1. HfNiRuZn in Pmmm: r2SCAN theoretical bandgap 0.00 eV
2. CsCuZrBr6 in C2: HSE06 theoretical Eg (direct) 3.05 eV, theoretical electronic band gap Eg with SOC included 3.04 eV
3. Mo2IrPt in Pmm2: r2SCAN mean atoms-in-molecules (AIM) basin volume for Mo 12.8 Å^3, mean atoms-in-molecules (AIM) basin volume for Ir 17.0 Å^3, mean atoms-in-molecules (AIM) basin volume for Pt 17.0 Å^3
4. La2PdP2 in P63/mmc: r2SCAN elastic modulus c11 154 GPa, elastic modulus c12 71.7 GPa, elastic modulus c13 64.6 GPa, elastic modulus c33 136 GPa, elastic modulus c44 49.7 GPa